We ran hybrid DFT (HSE06) on AgAsIn2Se2 in I-4m2, tetragonal and found that its calculated least direct gap is 0.54 eV and its calculated band gap with spin-orbit coupling is 0.45 eV.
We ran r²SCAN+rVV10 on the (310) surface of Ge2Na2Se5 in Cmcm, orthorhombic and found that its surface energy is 0.28 J/m2.
When CdNb6O26Ti5 in P2/m, monoclinic is calculated with DFT (r2SCAN), the volume is 13.2 Å³/atom.
We ran DFT (r2SCAN) on O6Tl2W in P2/c, monoclinic and found that its Fröhlich coupling α of the electrons is 1.36, its binding of the electrons' large polaron is 71.8 meV, its mass of the electrons' large polaron is 0.505 mₑ, its electronic permittivity behind the polarons is 6.20, its static permittivity behind the polarons is 27.0 and its mean energy of the longitudinal polar phonons is 52 meV.
We ran DFT (r2SCAN) on B6C15N3Sr in P-6, hexagonal and found that its volume is 13.0 Å³/atom.
When AlCo4Fe6Mn in P4/nmm, tetragonal is calculated with DFT (r2SCAN), the shear modulus is 106 GPa and the Young's modulus is 267 GPa.
We ran DFT (r2SCAN) on BaCa4O5 in I4/m, tetragonal and found that its formation energy is -3.03 eV/atom.
We ran a search for hops corrected in HSE06 (with a learned potential, which alone relaxed some or all structures) on cubic strontium manganese trioxide (ion: H, by: interstitial, directions: 1) and found that its migration barrier for interstitial H along the easiest path, by HSE06 is 0.25 eV.
When HfN2V in I4_1/amd, tetragonal is calculated with DFT (r2SCAN), the formation energy is -1.65 eV/atom.
When Y5HfN6 in C2/m is calculated with DFT (r2SCAN), the surface energy of the lowest termination of the easiest face is 1.22 J/m² and the work function of the lowest termination of the easiest face is 1.82 eV.
We ran DFT (r2SCAN) on Cd15Ge16N32Sn in P1, triclinic (temperature: 300, carriers: holes, doping: 19) and found that its polar phonon's effective energy is 53 meV and its longitudinal modulus, as AMSET was given it is 252 GPa.
When the (10-1) surface of Ba5O(O2)4 in C2/m is calculated with DFT (r2SCAN), the surface energy is 0.54 J/m2.